Task: estimate the WC result for Al1 In1 N3 Sc1 (P3m1, trigonal) ((0001) plane strained biaxially by -1%).
Answer: computed smallest direct gap 2.058 eV